DFT results

At the r²SCAN+rVV10 level, ordered In<sub>0.2</sub>Al<sub>0.8</sub>As (I-4) shows a magnetic moment of 0.00 μB/atom.

According to r2SCAN, Zr<sub>2</sub>Fe<sub>12</sub>P<sub>7</sub> (P-6) (remark: the magnetic order is undecided) has a magnetic moment of 0.00 μB/atom.

At the r2SCAN level, Fe<sub>2</sub>Ru<sub>3</sub>RhSn<sub>2</sub> (I-42d) shows a magnetic moment of 1.14 μB/atom.

According to r2SCAN, CsInO<sub>2</sub> (Pbca) has a magnetic moment of 0.00 μB/atom.

At the r²SCAN+U level, PbMn2F6 (Pmn21) shows a magnetic moment of 0.00 μB/atom.

At the r²SCAN+rVV10 level, RuBi<sub>3</sub> (Pnma) shows a magnetic moment of 0.00 μB/atom.

At the r2SCAN level, BaCu<sub>3</sub>NbO<sub>5</sub> (I4mm) shows a magnetic moment of 0.00 μB/atom.

At the r²SCAN+rVV10 level, BiSc2F3 (Amm2) shows a magnetic moment of 0.00 μB/atom.

At the r2SCAN level, CaLa<sub>2</sub>IrO<sub>6</sub> (P2<sub>1</sub>/m) (remark: the magnetic order is undecided) shows a magnetic moment of 0.00 μB/atom.

At the r2SCAN level, HfMnSi (Pnma) shows a magnetic moment of 0.00 μB/atom.

According to r2SCAN, Mg<sub>2</sub>PdF<sub>6</sub> (P-31m) has a magnetic moment of 0.00 μB/atom.

At the r2SCAN level, RuSiO<sub>4</sub> (C2/m) shows a magnetic moment of 0.00 μB/atom.